First-principles data

DFT-r2SCAN predicts that Y2Pt4AgGe3 (space group P-4m2) has a density of states at the Fermi energy of 0.71 per eV per atom.